* diffusion of the pair of substitutional Mn and a vacancy on Al sites along the Σ3 (112)[1-10] symmetric tilt grain boundary in CsCl-type IrAl: RPBE (remark: not checked against measurements) segregation energy from the same defect in bulk IrAl (negative if bound) 0.44 eV